formula	case	functional	remark	energy of the switched state relative to the initial state, with the dopant sites unchanged [meV per formula unit]	P$_s$ = ΔP/2 along the c axis [μC cm⁻²]
polar orthorhombic ZrO$_2$ (space group Pca2_1) with 12.5% of the cations replaced by In and 12.5% by Ta	all stresses relaxed to zero, one SQS model Zr$_{24}$In$_4$Ta$_4$O$_{64}$, homogeneous (not domain-wall) switching with polar and spacer layers swapped	GGA-PBEsol	not checked against measurements	0.1	53.5